formula	symmetry	system	theory	remark	¹³⁹La isotropic hyperfine coupling constant [MHz]	¹³⁹La dipolar hyperfine term A$_{dip}$ (A∥ = A$_{iso}$ + 2A_dip) [MHz]
α-Al$_{2}$O$_{3}$	-	La-Ge pair (LaAl–GeAl), charge 0, spin 1/2, about C1 symmetry, nucleus: La with 9 O at 2.14 to 2.88 Å, part of the defect, 3.31 Å from the atom with the most spin	DFT-HSE06	this charge is never the stable one; the isotropic part lacks core polarization	-2.03	0.33
hexagonal La$_{2}$O$_{3}$	P$\bar{3}$m1	Zr-for-La substitution (ZrLa), charge 0, spin 1/2, about Cs symmetry, nucleus: La with 7 O at 2.34 to 2.77 Å, 6.4 Å from the atom with the most spin, mean of 2 alike	DFT-HSE06	hardly checked against measurements for such a metal; this charge is never the stable one; the isotropic part lacks core polarization	12.1	-0.23
monoclinic HfO$_{2}$	P2$_{1}$/c	La-La pair (LaHf–LaHf), charge -1, spin 1/2, about C1 symmetry, nucleus: La with 7 O at 2.20 to 2.54 Å, part of the defect, 2.54 Å from the atom with the most spin	PBEsol on HSE06 geometries	this charge is never the stable one; the isotropic part lacks core polarization	20.2	17.8
ordered Hf$_{0.5}$Zr$_{0.5}$O$_{2}$	Pc	Y-La pair (YZr–LaHf), polar orthorhombic phase, Hf and Zr in alternate (001) planes, charge -1, spin 1/2, about C1 symmetry, nucleus: La with 8 O at 2.22 to 3.07 Å, part of the defect, 4.71 Å from the atom with the most spin	PBEsol on HSE06 geometries	this charge is never the stable one; the defect's images may have set the spin's place; the isotropic part lacks core polarization	17.8	23.1
m-ZrO$_{2}$	-	N-La pair (NO–LaZr), charge +3, spin 1/2, on the O site with 3 Zr at a mean 2.09 Å, about C1 symmetry, nucleus: La with 6 O at 2.21 to 2.43 Å and 1 N at 3.00 Å, part of the defect, 3.0 Å from the atom with the most spin	DFT-HSE06	the isotropic part lacks core polarization	-3.49	0.42